Computed values

| compound | space group | system | theory | remark | result |
|---|---|---|---|---|---|
| PtNiCo12Rh2 | No. 139 | - | GGA-PBEsol | - | ΔE_f 0.03 eV atom⁻¹ |
| Mo5Ag | C2/m | - | BEEF-vdW | - | D(E) averaged from about 0.2 eV below to about 0.2 eV above E_F 0.658 states/eV per atom |
| Al3In3N4As2 | No. 8 | - | r²SCAN | - | a-axis lattice constant 13.32 Å; lattice parameter b 3.588 Å; c 8.612 Å |
| GeAs2Te4 | R-3m | W substituting for Ge, 1 in 4 | MACE-MPA-0 (machine-learned potential) | doubtful: it includes the strain energy of another functional's geometry | energy of substitution 1.83 eV |
| AlGa6La | No. 123 | mercury at the gallium position (next to 2 Al and 3 Ga), 1/24 substitution | r2SCAN+SOC | doubtful: it includes the strain energy of another functional's geometry | energy of substitution 0.15 eV |
| Sn2BO3Cl | No. 150 | - | r²SCAN | doubtful | m_e* 1.13 m_0 |
| CaMgF4 | C2/c | (010) surface, 10.8 Å film | HISS | - | ionization potential (IP) 11.69 eV |
| CuPd2Zr | No. 59 | - | r²SCAN | - | a-axis lattice constant 4.592 Å; lattice parameter b 5.568 Å; c 4.861 Å; mass density 9.821 g/cm^3; average distance from each atom to its closest neighbor 2.728 Å; shortest nearest-neighbor distance 2.727 Å |
| TiRbSe2 | - | slab model of the (001) surface, around 8 Å in thickness, indices relative to the ordered structure's axes, outermost Se exchanged for Te | BLYP | - | maximum site-projected spin moment 0.897 μB |
| InAgPdRh | No. 216 | - | MACE-MPA-0 (machine-learned potential) | - | ΔE_f -0.25 eV atom⁻¹ |
| CoNi3Cu6 | C2 | - | SevenNet-0 (machine-learned potential) | - | shear sound speed (polycrystalline) 2.234 km/s; Debye temperature Θ_D from the average sound velocity 333.4 K |
| ZrLi2O3(010) | No. 65 | thickness t = 4.7 Å | GGA-PBEsol | - | ionization potential (IP) 5.80 eV |